DFT results

formula; space group; system; functional; remark; result
aluminum nitride (AlN); P6_3mc, no. 186; ordered alloy with carbon at a site fraction x = 1/8 on the aluminum sublattice, wurtzite-type, uncharged Al7CN8 cell in space group P3m1, under pure shear stress along [-12-10] on (10-10), remaining stresses relaxed; r2SCAN; run without spin, though a magnetic state lies lower at the highest stress; "strain energy (at 19.2% shear strain) 123.6 meV/atom; strain energy (at 21% shear strain) 143.6 meV/atom; strain energy (at 22.8% shear strain) 163.2 meV/atom; strain energy (at 24.5% shear strain) 181.2 meV/atom"
SiC; P6_3mc, no. 186; 4H polytype, [0001] uniaxial compression, all other stress components zero; r2SCAN; past the first instability in r2SCAN; "strain energy (at 24% compressive strain) 1067.2 meV/atom; strain energy (at 26% compressive strain) 1216.1 meV/atom; strain energy (at 28% compressive strain) 1369.5 meV/atom; strain energy (at 30% compressive strain) 1525.7 meV/atom"